First-principles data

With r²SCAN, we obtain for a Zn atom (bonded to 3 O; to 4 O without the defect; 1.38 Å from the defect) at an O vacancy (charge 0; the missing O was bonded to 2 Ga and 1 Zn; nearest metals Zn at 1.4 Å, Ga at 1.6 Å, Ga at 2.6 Å, Ga at 3.2 Å and Zn at 3.5 Å) in a-InGaZnO4 cooled at a rate of 3 × 10¹² K/s (remark: not checked against measurements; a learned potential made the glass; with the core hole its sign may differ) a Zn 1s binding energy shift in the initial-state approximation, relative to the Zn mean in the pristine film of 0.48 eV and an initial-state contribution to the Zn 1s binding energy shift, referenced to the same atom with no defect present of 0.10 eV.